Crystal & Symmetry & Case & Theory & Remark & Result \\
\hline
Al$_{2}$Sn(BO$_{3}$)$_{2}$F$_{2}$ & I4$_{1}$/amd & $\mathrm{Sb_{Sn}}$ & r2SCAN with HSE06 band edges & further charges may be stable & zero-phonon line for hole capture in charge state 0 3.43 eV; E$_{rel}$ (h⁺ capture at q = 0) 2.01 eV; mean energy of the phonons coupled to hole capture by a centre of charge 0 48 meV; lower limit of the Huang-Rhys parameter for hole capture at q = 0 42.3; classical hole capture barrier (q = 0) 0.25 eV; vertical emission energy for radiative hole capture by the 0 state 1.42 eV \\
Ca$_{3}$AlN$_{3}$ & P2$_{1}$/c & $\mathrm{V_{Ca}}$, crystallographic site 4e, x/a = 0.35, y/b = 0.72, z/c = 0.8 & r2SCAN with HSE06 band edges & - & no-phonon line energy for electron trapping by the defect in charge state -1 2.81 eV; E$_{rel}$ (e⁻ capture at q = -1) 0.60 eV; mean phonon energy of the q → q − 1 electron-capture transition with q = -1 54 meV; lower-bound Huang-Rhys factor for capture of an electron by the defect with charge -1 11.2; classical energy barrier to non-radiative electron capture by the defect in charge state -1 2.01 eV; vertical emission energy for radiative electron capture by the -1 state 2.20 eV \\
BaSnSi₃O₉ & P-6c2, hexagonal & antisite Si on the Sn sublattice (SiSn) & r2SCAN with HSE06 band edges & - & no-phonon line energy for electron trapping by the defect in charge state +1 4.69 eV; E$_{rel}$ (e⁻ capture at q = +1) 1.39 eV; mean phonon energy of the q → q − 1 electron-capture transition with q = +1 83 meV; lower-bound Huang-Rhys factor for capture of an electron by the defect with charge +1 16.7; classical energy barrier to non-radiative electron capture by the defect in charge state +1 1.97 eV; vertical emission energy for radiative electron capture by the +1 state 3.30 eV \\
C$_{10}$H$_{14}$Cu$_{2}$I$_{2}$N$_{4}$Se$_{2}$ & P2$_{1}$/c & $\mathrm{V_{I}}$ & r2SCAN+rVV10 with HSE06 band edges & - & zero-phonon line for hole capture in charge state 0 2.00 eV; E$_{rel}$ (h⁺ capture at q = 0) 0.86 eV; mean energy of the phonons coupled to hole capture by a centre of charge 0 21 meV; lower limit of the Huang-Rhys parameter for hole capture at q = 0 42.0; classical hole capture barrier (q = 0) 0.37 eV; vertical emission energy for radiative hole capture by the 0 state 1.13 eV \\
C$_{12}$H$_{12}$CdCl$_{2}$N$_{2}$O$_{2}$ & P$\bar{1}$ & $\mathrm{V_{Cd}}$ & r2SCAN+rVV10 with HSE06 band edges & further charges may be stable & zero-phonon line for hole capture in charge state -2 2.10 eV; E$_{rel}$ (h⁺ capture at q = -2) 0.70 eV; vertical emission energy for radiative hole capture by the -2 state 1.40 eV; emission linewidth at room temperature for hole capture by the -2 charge state 0.49 eV \\
Ba$_{2}$Mg$_{3}$F$_{10}$ & C2/m & $\mathrm{F_{i}}$ & r2SCAN with HSE06 band edges & - & no-phonon line energy for electron trapping by the defect in charge state 0 7.42 eV; E$_{rel}$ (e⁻ capture at q = 0) 2.04 eV; mean phonon energy of the q → q − 1 electron-capture transition with q = 0 52 meV; lower-bound Huang-Rhys factor for capture of an electron by the defect with charge 0 39.2; classical energy barrier to non-radiative electron capture by the defect in charge state 0 3.54 eV; vertical emission energy for radiative electron capture by the 0 state 5.38 eV \\
TlI-type SnS & - & $\mathrm{V_{S}}$ & r2SCAN+rVV10 with HSE06 band edges & further charges may be stable; By its imaginary polar vibration the perfect crystal would distort at 0 K, and these numbers are for the undistorted form & zero-phonon line for hole capture in charge state +1 0.29 eV; E$_{rel}$ (h⁺ capture at q = +1) 0.60 eV; mean energy of the phonons coupled to hole capture by a centre of charge +1 9 meV; lower limit of the Huang-Rhys parameter for hole capture at q = +1 64.1; classical hole capture barrier (q = +1) 0.04 eV \\
Mg$_{2}$VN$_{3}$ & Cmc2$_{1}$ & $\mathrm{Vac_{V}}$ & r2SCAN with HSE06 band edges & further charges may be stable & zero-phonon line for hole capture in charge state 0 2.10 eV; E$_{rel}$ (h⁺ capture at q = 0) 0.59 eV; mean energy of the phonons coupled to hole capture by a centre of charge 0 102 meV; lower limit of the Huang-Rhys parameter for hole capture at q = 0 5.8; classical hole capture barrier (q = 0) 0.96 eV; vertical emission energy for radiative hole capture by the 0 state 1.51 eV \\